Crystal, Space group, Case, Method, Remark, Result
monoclinic ZrO2, P21/c, "Se on O's site, charge +3, spin 1/2, on the O site with 3 Zr at a mean 2.09 Å, about C1 symmetry, nucleus: O with 3 Zr at 2.07 to 2.18 Å, 2.49 Å from the atom with the most spin", HSE06, this charge is never the stable one, ¹⁷O A-tensor eigenvalue of smallest magnitude -9.92 MHz; ¹⁷O principal hyperfine coupling constant (middle by magnitude) -10.1 MHz; largest-magnitude principal value of the ¹⁷O hyperfine tensor -76.2 MHz; core spin-polarisation contribution to A_iso(¹⁷O) 18.7 MHz
orthorhombic NiSi, Pnma, "copper atoms randomly occupying nickel lattice sites, 3.1 defects per 100 lattice sites, i.e. 6% of the Ni sublattice", PBEsol, -, typical d_NN(Cu–Cu) 4.15 Å; typical interatomic distance from copper to the closest nickel atom 2.62 Å; typical interatomic distance from copper to the closest silicon atom 2.32 Å; typical d_NN(Ni–Ni) 2.64 Å; typical interatomic distance from nickel to the closest silicon atom 2.27 Å; typical d_NN(Si–Si) 2.65 Å
bixbyite In₂O₃, -, "complex of indium-site aluminum and indium-site molybdenum, global-minimum configuration found for each charge state", r2SCAN, the supercell may bias an open shell's anisotropy; not checked against measurements, "biaxial strain coefficient of the defect formation energy ((001) plane, tensile positive), lowest value over all orientations, charge state +2, Fermi energy at the valence-band edge 81 meV/%; largest (most positive) strain derivative of the formation energy among defect orientations, (001) biaxial tension, charge state +2, Fermi level at the valence band maximum 153 meV/%; lowest slope of formation energy vs. tensile strain among defect orientations, uniaxial stress along [110], charge +2, Fermi level at the valence band maximum 13 meV/%; maximum strain derivative of the defect formation energy over orientations, uniaxial tension along [110], charge state +2, Fermi level at the VBM 82 meV/%"
"Br/4H-SiC(11-20) at 3.7 Br per nm², starting from the bare surface", -, "reaction HBr(g) → Br(surface) + 1/2 H2(g), 1.07 nm² surface cell", RPBE//r²SCAN+rVV10, r2SCAN+rVV10 missed its lab check on metals, "avg. reaction energy, zero to current coverage -0.87 eV"
"hydroxylated monoclinic HfO2(001), with 7.6 bridging OH per nm²", -, "C atom (bonded to 3 H and C) of intact adsorbed EtSH, coverage 0.95 per nm²", PBEsol ΔSCF on r²SCAN+rVV10 geometries, "its lab check passed, but had no case like this", "E_B(C 1s) (adsorbate-free surface E_vac = 0, calibrated to one experimental line) 290.36 eV"
uncovered (111) face of palladium, -, "O atom (bonded to Mo) of intact adsorbed MoO2Cl2, at a coverage of 0.95/nm²", r²SCAN on r²SCAN+rVV10 geometries, "at best metastable, as a reacted form is lower", "ground-state Bader charge of O -0.76 e; Bader charge on core-ionised O, counting the hole's positive charge -0.58 e; change in adsorbate Bader electron population from the ground state to the core-hole state (overestimates electron transfer) 0.91"
"polar o-HfO₂ (Pca21) with 12.5% La on the cation sublattice, 3.12% compensating vacancies on the O sublattice and sequential dopant filling of neighboring cation planes normal to the a axis", -, unstrained Hf₂₈La₄O₆₂ supercell, HSE06, not checked against measurements, average high-frequency dielectric constant ε_∞ 4.35
the gas-phase abstraction CoCl2 + SiCl3 → CoCl + SiCl4, -, -, CCSD(T)//ωB97X-D3(BJ), "the same calculation in ωB97M-V missed its lab check on activation energies; the saddle lies below the separated products; its basis overbinds saddles with such heavy atoms, so the barrier is probably too low", "ΔH‡ (298 K, triplet path, vs. separated reactants) -119.8 kJ/mol"
"arsenic-doped diamond (Fd-3m, 0.781% of C sites substituted, 1.4×10²¹ cm⁻³)", -, "periodic dopants in the neutral charge state, lattice vectors of the r2SCAN-relaxed undoped host, spin-orbit effects omitted", HSE06 on r²SCAN geometries, not checked against measurements, "dopant-induced VB edge shift (host-core reference) -0.005 eV; retained spectral weight at the valence band maximum (VBM) 99 %; fraction of the valence band edge state on arsenic 1.1 %; ΔE_CBM (doped minus undoped, host cores aligned) -0.179 eV; unfolded spectral weight of the conduction band minimum 96 %; As contribution to the conduction band minimum 6.3 %"
amorphous In-Ga-Zn oxide (In:Ga:Zn = 1:1:4), -, "In atom (bonded to 5 O at 2.06 to 2.31 Å), defect-free, quenched sample 5", r²SCAN with semicore states, "such values missed their lab check, which had only other elements; a learned potential made the glass", ¹¹⁵In quadrupolar coupling constant C_Q -301 MHz
α-cristobalite SiO₂(101) with a surface OCH₃ density of 4.9 nm⁻², -, "surface C atom (bonded to 3 H, and to C of the adsorbate; 1.6 Å above the adsorbate-free surface's top heavy atom) beside reacted AlMe3 (split into C2H6Al (on O) and C2H6 (with CH3 from the slab, with no bond to the surface)), at a coverage of 0.61/nm²", r²SCAN+rVV10, other products may be lower, C-H bond distance 1.09 Å; C–C(adsorbate) bond length 1.52 Å
amorphous InGaZnO_x (In/Ga/Zn molar ratio 4/1/1), -, "Zn atom (bonded to 4 O; 2.74 Å from the defect) at an O vacancy (charge +2; the missing O was bonded to 3 In and 1 Ga; nearest metals Ga at 2.3 Å, In at 2.6 Å, In at 2.6 Å, In at 2.6 Å and Zn at 2.7 Å)", r2SCAN, "not checked against measurements; a learned potential made the glass; without the cell's charged background, about 0.2 eV higher per unit of positive charge; with the core hole its sign may differ", "initial-state zinc 1s core-electron binding energy minus its mean value in the film without defects 0.28 eV; Zn 1s binding energy shift in the initial-state approximation, relative to the same atom without the defect -0.13 eV"